Computed values

CuGaSeS (space group Cc, no. 9) by DFT (LDA) → electron band mass 0.10 m₀
Sr₂PBr (space group I4₁/amd, no. 141) by MS-B86bl → electron band mass 0.43 m₀
ordered AlAs₀.₂Sb₀.₈ (space group Cm, no. 8) by HISS+SOC → electron band mass 0.38 m₀
Mo₃Te₅Se (space group R3, no. 146) by rVV10 (remark: doubtful: the gap is so narrow that the bands may be inverted) → electron band mass 1.70 m₀
ordered AgGaTe₀.₅S₁.₅ (space group C2, no. 5) by DFT (LDA) → electron band mass 0.09 m₀
Cu₂GaBS₄ (space group I4̄, no. 82) by DFT (PBEsol) (remark: doubtful) → electron band mass 0.27 m₀
ordered BaAl₁.₅In₀.₅Se₂Te₂ (space group Pm, no. 6) by DFT (PBEsol) → electron band mass 0.42 m₀
ordered Sn₀.₅Ge₂.₅N₄ (space group F4̄3m, no. 216) by r²SCAN+SOC → electron band mass 0.18 m₀
MgZn₅S₂Te₄ (space group Cm, no. 8) by HISS → electron band mass 0.17 m₀
SrSnTeO₆ (space group P312, no. 149) by DFT (r2SCAN) → electron band mass 0.43 m₀
ordered Na₁.₅Li₁.₅H₂At (space group C222, no. 21) by EV93 (remark: doubtful) → electron band mass 0.79 m₀
Cs₃TaTe₂Po₂ (space group Fmm2, no. 42) by DFT (PBEsol) → electron band mass 0.86 m₀
In₂Ga₅As₇ (space group I4̄m2, no. 119) by DFT (r2SCAN) → electron band mass 0.04 m₀
ZnHfS2O (space group Cc) by PBEsol+U → electron band mass 0.67 m₀
ordered Ga₀.₅In₀.₅S (space group R3m, no. 160) by SCAN (remark: doubtful) → electron band mass 0.38 m₀
Sc₄Al₃N₇ (space group R3m, no. 160) by HSE12s → electron band mass 0.41 m₀
ordered Mg₀.₂Zn₀.₈S₀.₆Te₀.₄ (space group R3m, no. 160) by HSEsol → electron band mass 0.18 m₀
CdInGaTe₄ (space group I4̄, no. 82) by TASK → electron band mass 0.44 m₀
ordered LiGaSe₁.₅Te₀.₅ (space group C2, no. 5) by DFT (LDA) → electron band mass 0.22 m₀
CsKAuP (space group Ama2, no. 40) by DFT (r2SCAN) → electron band mass 0.66 m₀
Ca₄H₆BrCl (space group C2/m, no. 12) by r²SCAN+D3(BJ) (remark: doubtful) → electron band mass 0.58 m₀
Rb2TeO4 (space group I4/mmm) by DFT (PBEsol) → electron band mass 0.67 m₀
ordered GeS₀.₂Se₀.₄Te₀.₄ (space group R3m, no. 160) by DFT (r2SCAN) (remark: doubtful: it relaxed to a cell whose proportions differ from the given one's by over 8%) → electron band mass 0.24 m₀
Ba₂Ag₂S₂Se (space group C2/m, no. 12) by N12 → electron band mass 0.27 m₀